DFT results

surface reaction SiH<sub>3</sub>CH<sub>3</sub>(a) → CH<sub>3</sub>(a) + SiH<sub>3</sub>(a) on (Sc,Si)-terminated ScSi(010) in the c < a < b axis convention by harmonic transition-state theory on r2SCAN+rVV10//rev-vdW-DF2 (remark: the same calculation in rev-vdW-DF2 missed its lab check on barriers; the program warned about an electronic state) → log10 of the reverse rate constant in s⁻¹ at 300 °C, per site at unit coverages 7.3